DFT results

DD-PBE0 on HSE06 geometries run on wurtzite GaN (P63mc), O on N's site next to interstitial F, charge +1, spin 1/2, about C1 symmetry, nucleus: Ga with 4 N at 1.95 to 1.96 Å, 2.7 Å from the atom with the most spin (remark: this charge is never the stable one; the isotropic part lacks core polarization) finished: isotropic hyperfine parameter a(⁶⁹Ga) = -22.7 MHz, b(⁶⁹Ga) (axial hf term, A∥ = a + 2b) = 0.68 MHz
HSE06 run on beta-gallium oxide, magnesium substitutional on gallium, charge 0, spin 1/2, on the Ga site with 6 O at a mean 2.00 Å, about C1 symmetry, nucleus: Ga with 6 O at 1.93 to 2.09 Å, 2.09 Å from the atom with the most spin (remark: the isotropic part lacks core polarization) finished: isotropic hyperfine parameter a(⁶⁹Ga) = -40.4 MHz, b(⁶⁹Ga) (axial hf term, A∥ = a + 2b) = 0.34 MHz
r2SCAN on HSE06 geometries run on zinc-blende GaAs (F-43m), vacancy of Ga, charge 0, spin 3/2, about C3v symmetry, nucleus: Ga with 4 As at 2.45 to 2.47 Å, 4.63 Å from the atom with the most spin, mean of 6 alike (remark: the isotropic part lacks core polarization; in a test radical the isotropic part was over 25% off the all-electron value) finished: isotropic hyperfine parameter a(⁶⁹Ga) = -7.08 MHz, b(⁶⁹Ga) (axial hf term, A∥ = a + 2b) = 2.41 MHz
HSE06 run on IGZO (P2/m), aluminum substitutional on gallium paired with the gallium vacancy, Ga and Zn ordered in rows, charge -2, spin 1/2, about Cs symmetry, nucleus: Ga with 4 O at 1.80 to 1.94 Å, 4.09 Å from the atom with the most spin, mean of 2 alike (remark: the isotropic part lacks core polarization) finished: isotropic hyperfine parameter a(⁶⁹Ga) = -2.60 MHz, b(⁶⁹Ga) (axial hf term, A∥ = a + 2b) = 0.20 MHz
HSE06 run on zincblende gallium phosphide, gallium interstitial, charge 0, spin 1/2, about Cs symmetry, nucleus: Ga with 3 P at 2.30 to 2.43 Å and 1 Ga at 2.67 Å, part of the defect and with the most spin (remark: this charge is never the stable one; the state is in doubt; the isotropic part lacks core polarization) finished: isotropic hyperfine parameter a(⁶⁹Ga) = 1760 MHz, b(⁶⁹Ga) (axial hf term, A∥ = a + 2b) = 80.3 MHz
DD-PBE0 on HSE06 geometries run on alpha-quartz silica, gallium substitutional on silicon paired with a nitrogen substitutional on oxygen, charge +1, spin 1/2, about C1 symmetry, nucleus: Ga with 3 O at 1.74 to 2.06 Å and 1 N at 1.95 Å, part of the defect, 1.95 Å from the atom with the most spin (remark: the isotropic part lacks core polarization) finished: isotropic hyperfine parameter a(⁶⁹Ga) = -107 MHz, b(⁶⁹Ga) (axial hf term, A∥ = a + 2b) = -3.16 MHz